Simulation summary

Compound & Symmetry & Functional & Remark & Residual resistivity per at.% of excess Nb (dilute limit, with Si vacancy as the compensating defect) [μΩ cm] \\
\hline
NbSi$_2$ & P6$_2$22 & PBEsol + defect scattering theory & not checked against measurements; this defect holds the excess only below a site fraction of about 4e-16 at 400 °C & 145 \\